We ran RPBE on a 2-atom In cluster on TiN(111) terminated by a complete NH layer at the positions of the next N layer (most stable cluster geometry obtained, surface reaction not included) (remark: the same calculation in r2SCAN+rVV10 missed its lab check; an idealized termination) and found that its E$_b$/n relative to isolated adatoms (positive = attractive) is -0.13 eV, its energy to remove one atom from the cluster as an isolated adatom is -0.26 eV and its E$_b$/n relative to isolated gas-phase atoms (positive = bound) is 1.04 eV. We ran DFT (PBEsol) on 2-atom Nb cluster on the clean buckled-dimer Si(100)-p(2×2) surface (most stable cluster geometry obtained, surface reaction not included) (remark: the same calculation in r2SCAN+rVV10 missed its lab check; may include a change of the surface itself; the intact adatom is only metastable; rests on an intact structure that is metastable against reacting with the surface) and found that its E$_b$/n relative to isolated adatoms (positive = attractive) is -0.22 eV and its energy to remove one atom from the cluster as an isolated adatom is -0.45 eV. When a 5-atom Nb cluster on bare GaN(10-10) (lowest form found, unreacted with the surface) is calculated with rev-vdW-DF2 (remark: the same calculation in r2SCAN+rVV10 missed its lab check; the intact adatom is only metastable; a larger cell may hold a lower, longer shape), the E$_b$/n relative to isolated adatoms (positive = attractive) is 0.44 eV and the energy to remove one atom from the cluster as an isolated adatom is 0.68 eV. We ran HSE06+D3(BJ)//r²SCAN+rVV10 on a 6-atom Al cluster on hydroxylated monoclinic HfO2(-111), with 2.3 terminal OH and 2.3 bridging OH per nm² (lowest form found, unreacted with the surface) (remark: the same calculation in r2SCAN+rVV10 missed its lab check; rests on an intact structure that is metastable against reacting with the surface) and found that its E$_b$/n relative to isolated adatoms (positive = attractive) is 0.45 eV, its E$_b$/n relative to isolated gas-phase atoms (positive = bound) is 2.84 eV and its fragmentation energy into adsorbed clusters of 4 and 2 atoms is 1.31 eV. When niobium cluster (n = 4) on a bare TaN(100) substrate in the distorted cubic phase (most stable cluster geometry obtained, surface reaction not included) is calculated with r²SCAN+rVV10 (remark: this method missed its lab check; rests on an intact structure that is metastable against reacting with the surface; the slab's magnetism may be an artefact; a soft, vacancy-free slab, unlike the real crystal), the E$_b$/n relative to isolated adatoms (positive = attractive) is 1.52 eV, the energy to remove one atom from the cluster as an isolated adatom is 2.79 eV, the per-atom energy with the bulk metal as zero is 1.12 eV, the E$_b$/n relative to isolated gas-phase atoms (positive = bound) is 5.64 eV and the fragmentation energy into adsorbed clusters of 2 and 2 atoms is 2.56 eV. We ran r²SCAN+rVV10 on a 5-atom Pd cluster on α-cristobalite SiO$_2$(101) at 4.9 F nm⁻² (most stable cluster geometry obtained, surface reaction not included) (remark: this method missed its lab check; an atom lies within the surface) and found that its E$_b$/n relative to isolated adatoms (positive = attractive) is 1.27 eV and its energy to remove one atom from the cluster as an isolated adatom is 1.62 eV. When a 4-atom Nb cluster on Al(111) (lowest form found, unreacted with the surface) is calculated with r²SCAN+rVV10 (remark: this method missed its lab check; rests on an intact structure that is metastable against reacting with the surface), the E$_b$/n relative to isolated adatoms (positive = attractive) is 1.45 eV, the energy to remove one atom from the cluster as an isolated adatom is 1.60 eV, the per-atom energy with the bulk metal as zero is 1.65 eV, the E$_b$/n relative to isolated gas-phase atoms (positive = bound) is 5.11 eV and the fragmentation energy into adsorbed clusters of 2 and 2 atoms is 1.64 eV. When 6-atom Sb cluster on the clean buckled-dimer Ge(100)-p(2×2) surface (most stable cluster geometry obtained, surface reaction not included) is calculated with DFT (PBEsol) (remark: the same calculation in r2SCAN+rVV10 missed its lab check; may include a change of the surface itself; the intact adatom is only metastable), the E$_b$/n relative to isolated adatoms (positive = attractive) is 0.58 eV and the energy to remove one atom from the cluster as an isolated adatom is 1.30 eV. When Zn_2 supported on β-Si$_3$N$_4$ (10$\bar{1}$0) with 4.5 NH$_2$ per nm² and 4.5 NH per nm² (most stable cluster geometry obtained, surface reaction not included) is calculated with HSE06+D3(BJ)//r²SCAN+rVV10 (remark: the same calculation in r2SCAN+rVV10 missed its lab check), the E$_b$/n relative to isolated adatoms (positive = attractive) is 0.06 eV, the energy to remove one atom from the cluster as an isolated adatom is 0.11 eV and the E$_b$/n relative to isolated gas-phase atoms (positive = bound) is 0.46 eV. We ran DFT (PBEsol) on a supported Sn_6 cluster on bare ZrN(100) (most stable cluster geometry obtained, surface reaction not included) (remark: the same calculation in r2SCAN+rVV10 missed its lab check; the flat form isn't level) and found that its E$_b$/n relative to isolated adatoms (positive = attractive) is -0.10 eV, its energy to remove one atom from the cluster as an isolated adatom is -0.47 eV, its fragmentation energy into adsorbed clusters of 4 and 2 atoms is -0.62 eV and its fragmentation energy into adsorbed clusters of 3 and 3 atoms is -0.64 eV. We ran HSE06+D3(BJ)//r²SCAN+rVV10 on monolayer MoSe$_2$ with an adsorbed Al_6 cluster (most stable cluster geometry obtained, surface reaction not included) (remark: the same calculation in r2SCAN+rVV10 missed its lab check) and found that its E$_b$/n relative to isolated adatoms (positive = attractive) is 0.75 eV, its E$_b$/n relative to isolated gas-phase atoms (positive = bound) is 2.41 eV and its fragmentation energy into adsorbed clusters of 4 and 2 atoms is 2.34 eV. When a 4-atom Mn cluster on monolayer 1T-HfS2 (lowest form found, unreacted with the surface) is calculated with DFT (PBEsol) (remark: the same calculation in r2SCAN+rVV10 missed its lab check; its magnetic state differs between methods), the E$_b$/n relative to isolated adatoms (positive = attractive) is -0.41 eV, the energy to remove one atom from the cluster as an isolated adatom is -0.85 eV, the E$_b$/n relative to isolated gas-phase atoms (positive = bound) is 2.99 eV and the fragmentation energy into adsorbed clusters of 2 and 2 atoms is -0.22 eV. When the Pd_6 cluster on a 1T-SnS$_2$ monolayer (most stable cluster geometry obtained, surface reaction not included) is calculated with HSE06+D3(BJ)//r²SCAN+rVV10 (remark: the same calculation in r2SCAN+rVV10 missed its lab check; a larger cell may hold a lower, longer shape; rests on an intact structure that is metastable against reacting with the surface; the flat form isn't level), the E$_b$/n relative to isolated adatoms (positive = attractive) is -0.29 eV, the E$_b$/n relative to isolated gas-phase atoms (positive = bound) is 2.82 eV and the fragmentation energy into adsorbed clusters of 4 and 2 atoms is 0.33 eV. We ran r²SCAN+rVV10 on a supported Au_5 cluster on bare InP(110) (most stable cluster geometry obtained, surface reaction not included) (remark: this method missed its lab check; may include a change of the surface itself; rests on an intact structure that is metastable against reacting with the surface; the flat form isn't level) and found that its E$_b$/n relative to isolated adatoms (positive = attractive) is 0.59 eV, its energy to remove one atom from the cluster as an isolated adatom is 0.63 eV, its per-atom energy with the bulk metal as zero is 0.61 eV, its E$_b$/n relative to isolated gas-phase atoms (positive = bound) is 3.21 eV and its fragmentation energy into adsorbed clusters of 3 and 2 atoms is 0.25 eV. When a 2-atom Mg cluster on Rh(111) (lowest form found, unreacted with the surface) is calculated with RPBE (remark: the same calculation in r2SCAN+rVV10 missed its lab check), the E$_b$/n relative to isolated adatoms (positive = attractive) is -0.01 eV, the energy to remove one atom from the cluster as an isolated adatom is -0.02 eV, the per-atom energy with the bulk metal as zero is -0.73 eV and the E$_b$/n relative to isolated gas-phase atoms (positive = bound) is 2.07 eV.